| Formula | Space group | Case | Theory | Remark | Result |
|---|---|---|---|---|---|
| monoclinic BiNb₃O₉ | No. 11 | p-type transport | r²SCAN + spin-orbit coupling | - | thermopower S with 1e+18 carriers/cm³ at room temperature 658 uV/K; thermopower S with 1e+19 carriers/cm³ at room temperature 460 uV/K; thermopower S with 1e+20 carriers/cm³ at room temperature 265 uV/K; thermopower S with 1e+21 carriers/cm³ at room temperature 92 uV/K |
| hexagonal Ti₅Sn₃ | No. 193 | absolute temperature 300 K | r²SCAN | metallic, and in good metals electrons carry most of the heat; the lattice part leaves out scattering by electrons, so may be too high | κ_lat (a axis) 4.5 W/m·K; lattice contribution to the b-axis thermal conductivity 4.5 W/m·K; lattice thermal conductivity κ_l in the c direction 8.7 W/m·K |
| monoclinic Li₂O₂ | No. 12 | conduction electrons | r²SCAN + spin-orbit coupling | - | maximum PF/τ at room temperature 9.7 ×10¹⁰ W/(m K² s); maximum PF/τ at 600 K 25 ×10¹⁰ W/(m K² s); maximum PF/τ at 900 K 43 ×10¹⁰ W/(m K² s) |
| orthorhombic TbCrO₃ | No. 62 | - | HSE | - | ε_∞ 4.65; index of refraction (n) 2.16; optical birefringence 0.033; below-bandgap Fresnel reflectance 0.134; electronic polarizability volume 7.21 Å³ per formula unit |
| orthorhombic AgInTeSe | No. 24 | p-type transport | r²SCAN + spin-orbit coupling | The undoped crystal's own electrons and holes change the coefficient by 10 μV/K or more up to 10¹⁸ per cm³ at 600 K and up to 10¹⁹ at 900 K, and the second set's often at heavier doping and lower temperature too. Those values, of which some even have their sign reversed, hang on the gap, and on giving electrons and holes the same relaxation time. r2SCAN usually makes a gap too narrow. HSE06 gives these bands a gap of 0.81 eV | thermopower S with 1e+18 carriers/cm³ at 600 K 257 uV/K; thermopower S with 1e+19 carriers/cm³ at 600 K 385 uV/K; thermopower S with 1e+20 carriers/cm³ at 600 K 207 uV/K; thermopower S with 1e+21 carriers/cm³ at 600 K 84 uV/K |
| CaYBiSe4 | P2/m | at 300 K | r²SCAN+rVV10 | - | κ_lat (a axis) 3.2 W/m·K; lattice contribution to the b-axis thermal conductivity 4.4 W/m·K; lattice thermal conductivity κ_l in the c direction 2.6 W/m·K |
| tetragonal NdMnSbO | No. 129 | absolute temperature 300 K | r²SCAN | - | median phonon MFP for thermal transport 25 nm; median heat-carrier speed 2.0 km/s; median phonon lifetime (heat-carrying modes) 13 ps |
| CsLuS2 | P63/mmc | - | r²SCAN and r²SCAN+rVV10 | - | ε_∞ 4.77; ε_0 − ε_∞ 6.35; index of refraction (n) 2.18; optical birefringence 0.115; below-bandgap Fresnel reflectance 0.138; electronic polarizability volume 14.5 Å³ per formula unit |